Q: What does HSE06 on r2SCAN geometries give for an O atom (bonded to 1 In and 2 Ga at 1.87 to 2.20 Å) in InGaZnO₄ (amorphous, low density, 5.24 g/cm³) (undefected host, quenched structure no. 7) (remark: such values missed their lab check; a learned potential made the glass)?
A: The ¹⁷O NMR quadrupolar coupling parameter C_Q is 3.28 MHz.